{"formula": "clean (111) surface of platinum", "case": "reaction MoO2(acac)2 → MoO2(acac)* + acac* (MoO2(acac)2 = bis(acetylacetonato)dioxomolybdenum), 1.67 nm² cell", "xc": "optB88-vdW//r²SCAN+rVV10", "remark": "r2SCAN+rVV10 missed its lab check on barriers; a lower path may exist; a structure isn't fully relaxed; the saddle covers only part of the step", "activation barrier (from the adsorbed state) [eV]": 1.40}
{"formula": "uncovered cubic TaN(100) in a distorted form", "case": "H2 adsorbed on a full inhibitor layer of acetic acid (bound by AcOH → C2H3O2* + ½ H2; 5.2 per nm²), 1.54 nm² cell", "xc": "optB88-vdW//r²SCAN+rVV10", "remark": "r2SCAN+rVV10 missed its lab check on layers' densities and losses; the ideal slab's distortion is peculiar to this cell", "molecular adsorption energy (negative if bound) [eV]": -0.08}
{"formula": "non-crystalline SiO₂ with 4.1 surface OH groups per square nanometer", "case": "reaction O-[C10H23Si]* + MoCl5 → O-MoCl4* + [C10H23Si]Cl at a full inhibitor layer of (dimethylamino)dimethyl(octyl)silane (bound by SiMe2(nOct)(NMe2) + H* → SiC10H23* + C2H7N; 2.8 per nm²), less one molecule per cell,, 1.45 nm² cell, gas at 10 Pa", "xc": "transition-state theory on rev-vdW-DF2//r²SCAN+rVV10", "remark": "not checked against measurements; one patch of a glass that a learned potential made; the reference layer relaxed to a lower form; the slab has a lower form; with estimated vibrations", "log10 of the net rate per site in s⁻¹, ignoring competing reactions (250 °C)": -24.4, "log10 of the net rate per site in s⁻¹, ignoring competing reactions (400 °C)": -19.5, "log10 of the net rate per site in s⁻¹, ignoring competing reactions (550 °C)": -16.3}
{"formula": "amorphous Al2O3 with 7.2 OH per nm², carrying the product of O-H* + CoCp2 → O-Co(C5H5)* + CpH", "case": "reaction Co(C5H5)* + H2 → CoH(C5H5)* + H* (with that H on an atom that held the fragment), 1.11 nm² cell", "xc": "rev-vdW-DF2//r²SCAN+rVV10", "remark": "not checked against measurements; its electronic state is in doubt; one patch of a glass that a learned potential made; the precursor's own reaction is doubtful; the product is barely a minimum; the reference surface isn't in its lowest form; the slab has a lower form", "reaction energy (from the separated reactants to the adsorbed products) [eV]": 0.23}
{"formula": "a-MoO₃ with 4.1 OH/nm² (Mo native oxide model)", "case": "bis(ethylcyclopentadienyl)ruthenium adsorbed on a full inhibitor layer of butylphosphonic acid (bound by BuPO3H2 + OH* → PC4H10O3* + H2O; 3.4 per nm²), less one molecule per cell,, 1.46 nm² cell", "xc": "transition-state theory on rev-vdW-DF2//r²SCAN+rVV10", "remark": "not checked against measurements; may be too low, as electrons probably enter the slab's coarsely sampled conduction band; one patch of a glass that a learned potential made; the reference layer relaxed to a lower form; with estimated vibrations", "Arrhenius activation energy of molecular desorption (250 °C) [eV]": 0.87, "log10 of the rate constant of molecular desorption in s⁻¹ (150 °C)": 7.9, "log10 of the rate constant of molecular desorption in s⁻¹ (250 °C)": 9.9, "log10 of the rate constant of molecular desorption in s⁻¹ (350 °C)": 11.2}
{"formula": "amorphous Si3N4 with 4.3 NH2 and 4.3 NH per nm²", "case": "reaction C8H18O3P* + H2 → OctPO3H2 + H* at a full inhibitor layer of octylphosphonic acid (bound by OctPO3H2 + NH2* → PC8H18O3* + NH3; 4.3 per nm²), 1.16 nm² cell, gas at 10 Pa", "xc": "transition-state theory on ωB97M-V//r²SCAN+rVV10", "remark": "r2SCAN+rVV10 missed its lab check on layers' densities and losses; its edge-sharing tetrahedra may be unusually reactive; one patch of a glass that a learned potential made; the slab has a lower form", "log10 of the net rate per site in s⁻¹, ignoring competing reactions (150 °C)": -30.6, "log10 of the net rate per site in s⁻¹, ignoring competing reactions (250 °C)": -23.8, "log10 of the net rate per site in s⁻¹, ignoring competing reactions (350 °C)": -19.5, "log10 of the net rate per site in s⁻¹, ignoring competing reactions (450 °C)": -16.3}
{"formula": "bare Mo(110)", "case": "reaction MoF6 → MoF5* + F* at a full inhibitor layer of aniline (bound by aniline → C6H6N* + ½ H2; 2.6 per nm²), 1.54 nm² cell", "xc": "rev-vdW-DF2//r²SCAN+rVV10", "remark": "not checked against measurements; the inhibitors move aside, over an unknown barrier", "transition-state energy (relative to the separated reactants) [eV]": -0.35, "shift of the transition-state energy by the inhibitor (inhibited less uninhibited surface, each at its best site) [eV]": 2.20, "reaction energy (from the separated reactants to the adsorbed products) [eV]": -1.35}
{"formula": "bare W(110)", "case": "NH3 adsorbed on a full inhibitor layer of aniline (bound by aniline → C6H6N* + ½ H2; 2.7 per nm²), 1.48 nm² cell", "xc": "r²SCAN+rVV10", "remark": "includes a rearrangement of the surface", "shortest distance from the molecule's N to the surface's W [Å]": 2.32, "net Bader charge of the adsorbed molecule [e]": 0.04}
{"formula": "clean (111) surface of copper", "case": "reaction TiI4 → TiI3* + I* at a full inhibitor layer of butanethiol (bound by BuSH → C4H9S* + ½ H2; 6.1 per nm²), 1.48 nm² cell, gas at 10 Pa", "xc": "transition-state theory on rev-vdW-DF2//r²SCAN+rVV10", "remark": "not checked against measurements; a surface atom is drawn up, over an unknown barrier; from a constrained structure, not a true saddle; its electronic state is in doubt; the final products' energy is unknown; with estimated vibrations", "log10 of the net rate per site in s⁻¹, ignoring competing reactions (250 °C)": -24.7, "log10 of the net rate per site in s⁻¹, ignoring competing reactions (400 °C)": -19.4, "log10 of the net rate per site in s⁻¹, ignoring competing reactions (550 °C)": -15.9}
{"formula": "hydroxylated wurtzite ZnO(0001), with 5.6 bridging OH per nm²", "case": "MoCl5 adsorbed, 1.08 nm² cell", "xc": "HSE06-D3(BJ)//r²SCAN+rVV10", "remark": "not checked against measurements; includes a rearrangement of the surface; the polar slab has an unscreened field", "molecular adsorption energy (negative if bound) [eV]": -5.26}
{"formula": "bare TiN(100)", "case": "reaction RuCpEt(CO)2 → Ru(C5H5)Et(CO)* + CO* (RuCpEt(CO)2 = dicarbonyl(cyclopentadienyl)(ethyl)ruthenium) at a full inhibitor layer of acetic acid (bound by AcOH → C2H3O2* + ½ H2; 5.6 per nm²), less one molecule per cell,, 1.78 nm² cell, gas at 10 Pa", "xc": "transition-state theory on r²SCAN+rVV10", "remark": "not checked against measurements; with estimated vibrations", "log10 of the prefactor of the reaction from the adsorbed state in s⁻¹ (250 °C)": 12.0, "log10 of the rate constant of the reaction from the adsorbed state in s⁻¹ (250 °C)": -5.4}
{"formula": "bare NiSi(010), in the setting Pnma, whose b is the shortest axis", "case": "bis(ethylcyclopentadienyl)ruthenium adsorbed on a full inhibitor layer of aniline (bound by aniline → C6H6N* + H*; 2.7 per nm²), 1.13 nm² cell", "xc": "transition-state theory on r²SCAN+rVV10", "remark": "not checked against measurements; the slab has a lower form; with estimated vibrations", "Arrhenius activation energy of molecular desorption (250 °C) [eV]": 0.87, "log10 of the prefactor of molecular desorption in s⁻¹ (250 °C)": 18.2, "log10 of the rate constant of molecular desorption in s⁻¹ (150 °C)": 7.9, "log10 of the rate constant of molecular desorption in s⁻¹ (250 °C)": 9.9, "log10 of the rate constant of molecular desorption in s⁻¹ (350 °C)": 11.2}
{"formula": "rutile SnO₂(110) with 4.7 nm⁻² terminal OH and 4.7 nm⁻² bridging OH", "case": "reaction O-[C3H9Si]* + Hf(NMe2)4 → O-Hf(NMe2)3* + [C3H9Si]NMe2 (Hf(NMe2)4 = tetrakis(dimethylamido)hafnium) at a full inhibitor layer of (dimethylamino)trimethylsilane (bound by SiMe3(NMe2) + H* → SiC3H9* + C2H7N; 2.3 per nm²), less one molecule per cell,, 1.29 nm² cell, gas at 10 Pa", "xc": "transition-state theory on r²SCAN+rVV10", "remark": "not checked against measurements; from a constrained structure, not a true saddle; other bonds change too; sensitive to the slab's thickness; with estimated vibrations", "log10 of the prefactor of the reaction from the adsorbed state in s⁻¹ (250 °C)": 9.9, "log10 of the rate constant of the reaction from the adsorbed state in s⁻¹ (250 °C)": -18.2}
{"formula": "clean (0001) surface of ruthenium", "case": "reaction Co(iPr-amd)2 → Co(iPr-amd)* + iPr-amd* (Co(iPr-amd)2 = bis(N,N'-diisopropylacetamidinato)cobalt), 1.57 nm² cell", "xc": "rev-vdW-DF2//r²SCAN+rVV10", "remark": "r2SCAN+rVV10 missed its lab check on barriers; a higher saddle may lie on the way; crowded by its periodic images; the adsorbed molecule has a nearly broken bond", "activation barrier (from the adsorbed state) [eV]": 0.40}
{"formula": "non-crystalline HfO₂ with 6.7 surface OH groups per square nanometer", "case": "reaction HfCl4 → HfCl3* + Cl* at a full inhibitor layer of methanethiol (bound by MeSH + OH* → CH3S* + H2O; 3.3 per nm²), 1.19 nm² cell", "xc": "rev-vdW-DF2//r²SCAN+rVV10", "remark": "not checked against measurements; from a constrained structure, not a true saddle; one patch of a glass that a learned potential made; the constraint may raise the top", "transition-state energy (relative to the separated reactants) [eV]": -0.35, "activation barrier (from the adsorbed state) [eV]": 0.92, "shift of the transition-state energy by the inhibitor (inhibited less uninhibited surface, each at its best site) [eV]": 1.41}
{"formula": "bare Ir(111)", "case": "reaction SiC5H14N* → SiC4H12N* + CH* + H* at a full inhibitor layer of (dimethylamino)trimethylsilane (bound by SiMe3(NMe2) → SiC5H14N* + ½ H2; 1.9 per nm²), 1.59 nm² cell", "xc": "RPBE//r²SCAN+rVV10", "remark": "r2SCAN+rVV10 missed its lab check on layers' densities and losses; other bonds change too; the products may lie far above their lowest places", "reaction energy (to the adsorbed products) [eV]": -0.66}
{"formula": "Si(100)(2×1) saturated with one OH/H pair per dimer (all OH on one side of the row)", "case": "reaction Si-H* + Ru(tmm)(CO)3 → Si-Ru(CO)3(tmm·H)* (Ru(tmm)(CO)3 = tricarbonyl(trimethylenemethane)ruthenium) at a full inhibitor layer of (dimethylamino)trimethylsilane (bound by SiMe3(NMe2) + H* → SiC3H9* + C2H7N; 3.4 per nm²), less one molecule per cell,, 1.18 nm² cell, gas at 10 Pa", "xc": "transition-state theory on optB88-vdW//r²SCAN+rVV10", "remark": "not checked against measurements; its electronic state is in doubt; the product can fall back, so it assumes a further step that takes 1 s; with estimated vibrations", "log10 of the net rate per site in s⁻¹, ignoring competing reactions (150 °C)": -26.0, "log10 of the net rate per site in s⁻¹, ignoring competing reactions (250 °C)": -23.8, "log10 of the net rate per site in s⁻¹, ignoring competing reactions (350 °C)": -22.3}
{"formula": "amorphous WO3 with 4.1 OH per nm² (a model of tungsten's native oxide), carrying the product of O-H* + Ru(acac)3 → O-Ru(acac)2* + Hacac", "case": "reaction Ru(acac)2* + H2 → RuH(acac)* + Hacac, 1.46 nm² cell, gas at 10 Pa", "xc": "transition-state theory on HSE06-D3(BJ)//r²SCAN+rVV10", "remark": "not checked against measurements; an approximate top, which may be no true saddle; an unconfirmed saddle; one patch of a glass that a learned potential made; the precursor's own reaction is doubtful; with estimated vibrations", "Arrhenius activation energy of the reaction from the adsorbed state (250 °C) [eV]": 1.33, "log10 of the rate constant of the reaction from the adsorbed state in s⁻¹ (250 °C)": -1.4, "log10 of the reverse rate constant in s⁻¹ (250 °C)": 7.4, "log10 of the reaction probability per collision (250 °C)": -14.5}
{"formula": "amorphous Si3N4 with 4.3 NH2 and 4.3 NH per nm² versus amorphous SiO2 with 4.1 OH per nm²", "case": "initial uptake of bis(2,4-dimethylpentadienyl)ruthenium with no inhibitor, precursor at 10 Pa", "xc": "transition-state theory on r²SCAN+rVV10 (no better than guessing on published processes)", "remark": "this method missed its lab check on sticking probabilities; first steps on ideal surfaces, not a film's selectivity; one patch of a glass that a learned potential made; the slab has a lower form; this approach missed its lab check on selectivity; uptake on Si3N4 may be too high; uptake on SiO2 is rough", "log10 of the uptake rate on Si3N4 over that on SiO2 (150 °C)": 0.0, "log10 of the uptake rate on Si3N4 over that on SiO2 (250 °C)": -1.1, "log10 of the uptake rate on Si3N4 over that on SiO2 (350 °C)": -1.2}
{"formula": "Ge(100)-(2×1), with one H on each dimer atom", "case": "reaction MoF6 → MoF5* + F*, 1.28 nm² cell, gas at 10 Pa", "xc": "transition-state theory on optB88-vdW//r²SCAN+rVV10", "remark": "r2SCAN+rVV10 missed its lab check on sticking probabilities; a structure isn't fully relaxed; an electron probably moves on adsorption; its electronic state is in doubt; with estimated vibrations", "log10 of the rate constant of the reaction from the adsorbed state in s⁻¹ (250 °C)": -5.6}
{"formula": "bare Si-Co-Si-terminated CoSi₂(111) surface", "case": "reaction [C5H14NSi]* + Ru(tmm)(CO)3 → [C5H14NSi]Ru(tmm)(CO)2* + CO (Ru(tmm)(CO)3 = tricarbonyl(trimethylenemethane)ruthenium) at a full inhibitor layer of (dimethylamino)trimethylsilane (bound by SiMe3(NMe2) → SiC5H14N* + H*; 2.7 per nm²), less one molecule per cell,, 1.10 nm² cell, gas at 10 Pa", "xc": "transition-state theory on r²SCAN+rVV10", "remark": "not checked against measurements; from a constrained structure, not a true saddle; with estimated vibrations", "log10 of the prefactor of the reaction from the adsorbed state in s⁻¹ (250 °C)": 10.7, "log10 of the rate constant of the reaction from the adsorbed state in s⁻¹ (250 °C)": -17.0}
{"formula": "non-crystalline InGaZnO₄ with 6.9 surface OH groups per square nanometer", "case": "(cyclopentadienyl)tris(dimethylamido)hafnium adsorbed, 1.16 nm² cell", "xc": "transition-state theory on ωB97M-V//r²SCAN+rVV10", "remark": "not checked against measurements; one patch of a glass that a learned potential made; the slab has a lower form", "Arrhenius activation energy of molecular desorption (250 °C) [eV]": 2.52, "log10 of the rate constant of molecular desorption in s⁻¹ (150 °C)": -7.2, "log10 of the rate constant of molecular desorption in s⁻¹ (250 °C)": -1.5, "log10 of the rate constant of molecular desorption in s⁻¹ (350 °C)": 2.4, "log10 of the rate constant of molecular desorption in s⁻¹ (450 °C)": 5.2}
{"formula": "clean (0001) surface of cobalt", "case": "reaction C2H5O* + H2O → EtOH + OH* at a full inhibitor layer of ethanol (bound by EtOH → C2H5O* + ½ H2; 5.4 per nm²), 1.47 nm² cell, gas at 10 Pa", "xc": "transition-state theory on r²SCAN+rVV10", "remark": "this method missed its lab check on layers' densities and losses; the top comes before the co-reactant splits", "log10 of the reverse rate constant in s⁻¹ (250 °C)": 10.8, "log10 of the reaction probability per collision (250 °C)": -6.5}